DFT results

Compound  Symmetry  System  Method  Remark  Initial-state E_B(defective) − E_B(pristine) for La 3d, averaged over 2 atoms 2.9 Å from the defect center [eV]  Initial-state E_B(defective) − E_B(pristine) for La 3d, averaged over 2 atoms 3.3 Å from the defect center [eV]  ΔE_B(La 3d) w.r.t. perfect bulk (initial-state approx., 1 atom, 4.2 Å from defect center) [eV]  ΔE_B(La 3d) w.r.t. perfect bulk (initial-state approx., 1 atom, 4.3 Å from defect center) [eV]  Initial-state E_B(defective) − E_B(pristine) for La 3d, averaged over 2 atoms 5.0 Å from the defect center [eV]
hexagonal La2O3  P-3m1  F on O's site next to Si on La's site, charge +2, on the O site with 6 La at 2.73 Å  r2SCAN  such values missed their lab check, which had only other elements  0.48  0.28  0.28  0.12  0.38